[DFT-r2SCAN] TiN [Fm-3m], He trapped at a vacancy of Ti, He next to 6 N: He vibrational energy ħω (lowest of three modes, frozen host lattice) = 74 meV, He vibrational energy ħω (middle of three modes, frozen host lattice) = 74 meV, highest of the three localised-mode energies of helium (frozen host) = 74 meV
[DFT-r2SCAN] TaN [P-6m2], He migration by the interstitial mechanism, at the highest saddle for diffusion in three dimensions, He next to 2 Ta and 3 N: lower He vibrational frequency ħω normal to the jump path in a rigid host lattice = 99 meV, higher He vibrational frequency ħω normal to the jump path in a rigid host lattice = 182 meV
[DFT-r2SCAN] rhodium (Rh) [#225], interstitial helium (He_i) diffusion, highest-energy TS for 3D migration, He neighbors: 4 Rh: lower He vibrational frequency ħω normal to the jump path in a rigid host lattice = 52 meV, higher He vibrational frequency ħω normal to the jump path in a rigid host lattice = 52 meV
[DFT-r2SCAN] nickel monosilicide (NiSi) [#62], V_Ni–He complex, He with 6 Si and 4 Ni neighbors: He vibrational energy ħω (lowest of three modes, frozen host lattice) = 64 meV, He vibrational energy ħω (middle of three modes, frozen host lattice) = 66 meV, highest of the three localised-mode energies of helium (frozen host) = 83 meV
[DFT-r2SCAN] scandium trialuminide (Al3Sc) [#221], V_Sc–He complex, He at a site neighboring 12 Al: He vibrational energy ħω (lowest of three modes, frozen host lattice) = 48 meV, He vibrational energy ħω (middle of three modes, frozen host lattice) = 48 meV, highest of the three localised-mode energies of helium (frozen host) = 48 meV
[DFT-r2SCAN] copper dialuminide (CuAl2) [#140], interstitial helium (He_i) diffusion, He at the maximum of the energy profile for [001] diffusion, with 4 Al and 4 Cu as neighbors: lower He vibrational frequency ħω normal to the jump path in a rigid host lattice = 55 meV, higher He vibrational frequency ħω normal to the jump path in a rigid host lattice = 55 meV
[DFT-r2SCAN] titanium disilicide (TiSi2) [#70], interstitial helium (He_i) diffusion, highest saddle point for 3D diffusion, He coordinated by 4 Si and 2 Ti, host Si displaced from lattice sites: lower He vibrational frequency ħω normal to the jump path in a rigid host lattice = 53 meV, higher He vibrational frequency ħω normal to the jump path in a rigid host lattice = 88 meV